Simulation summary

r²SCAN gives the (107) surface of Mn3Os2Ir4 (I4/mmm) a surface energy of 2.62 J/m2.
r2SCAN+U+rVV10 gives BiAsTe3 (C2/m) a bulk modulus of 26 GPa.
r2SCAN+rVV10 gives Ti₆Re₂Os₃Hg₅ (P4/mmm) a formation energy of -0.41 eV/atom.
r²SCAN gives Ba₂LaSc₄In₃O₂ (I4/mmm) a bulk modulus of 45 GPa.
r2SCAN+rVV10 predicts that BeAl₂SiO₆ (P2₁/c) has a volume of 8.5 Å³/atom.
G0W0 with the Bethe-Salpeter equation (from r2SCAN) predicts that AgHgVO4 (C2/c) has an energy of the lowest direct exciton by G0W0 and the Bethe-Salpeter equation of 2.53 eV.
r²SCAN predicts that the (0 1 0) facet of Nd₄SnBiON (Pmn2₁) (remark: on (010), N next to Nd, H to N and Nd) has a barrier to splitting adsorbed NH3 in r2SCAN of 0.63 eV and a transition-state energy for splitting NH3 in r2SCAN of -0.35 eV.
r²SCAN predicts that the (1 1 0) facet of NdCu₃Ni₄O₁₂ (Im-3) has a surface energy of 1.65 J/m2.
r²SCAN predicts that BaSrPt₂O₆ (P2₁/c) has a shear modulus of 39 GPa and a Young's modulus of 101 GPa.
r²SCAN predicts that the (2 1 0) facet of L21 Co₂FeSi has a work function of 4.45 eV.
r²SCAN gives PdCu₃Sb (P4/nmm) a magnetic moment of 0.00 μB/atom.
r²SCAN predicts that the (1 0 0) facet of Th₂Hf₃ (Cmcm) has a work function of 2.91 eV.
r²SCAN gives TaFeCo₂ (P4/mmm) a density of 11.33 g/cm³, a cohesive energy of 5.68 eV/atom and a states at Fermi level of 0.429 per eV per atom.
G0W0 with spin-orbit coupling predicts that ZnBeO₂ (Pna2₁) has a computed band gap of 5.67 eV.
r²SCAN predicts that Ta₈AsS (C2/m) has a magnetic moment of 0.00 μB/atom.
r²SCAN gives TiTa₄N₃ (R-3m) a bulk modulus of 291 GPa.